Crystal & Space group & Case & Functional & Remark & Result \\
\hline
Fe$_3$Pt$_2$ & - & film, in (001) orientation,, about 9 Å thick ({100} on the underlying cubic axes), with Mn for the outermost Fe & DFT (PBEsol) & - & density of states within about 0.2 eV of the Fermi level 0.925 states/eV per atom; spin polarisation near the Fermi level -51.82 %; largest spin moment on one atom 3.645 μB \\
NiCuIn$_4$ & - & film, in (101) orientation,, about 7 Å thick ({111} on the underlying cubic axes) & DFT (r2SCAN) & - & density of states within about 0.2 eV of the Fermi level 0.492 states/eV per atom \\
SrLa$_4$Se$_5$ & I4/mmm, no. 139 & (110) surface plane, 12.1 Å film & DFT (r2SCAN) & - & density of states within about 0.2 eV of the Fermi level 0.550 states/eV per atom \\
Hf2Ta3 & - & (001) film, about 9 Å thick ({433} on the underlying cubic axes), with Sc for the outermost Hf & DFT (r2SCAN) & - & density of states within about 0.2 eV of the Fermi level 1.059 states/eV per atom \\
MoReS$_3$Te & Pmn2$_1$, no. 31 & ultrathin sheet, 1 layer & vdW-DF-cx & doubtful: the differences between the cells may be largely numerical noise or rounding & density of states within about 0.2 eV of the Fermi level 0.670 states/eV per atom \\
Zr2TiSe3Te3 & Cm & - & MS0 & - & density of states within about 0.2 eV of the Fermi level 0.174 states/eV per atom \\
Ti$_4$CoBi$_2$ & I4/mcm, no. 140 & (101) surface plane, 10.9 Å film & DFT (LDA) & - & density of states within about 0.2 eV of the Fermi level 1.159 states/eV per atom \\
Mn$_2$Ga$_2$Se$_5$ & P$\bar{3}$m1, no. 164 & ultrathin sheet, 2 layers & DFT (r2SCAN) & not the ground state & density of states within about 0.2 eV of the Fermi level 0.057 states/eV per atom; largest spin moment on one atom 4.526 μB \\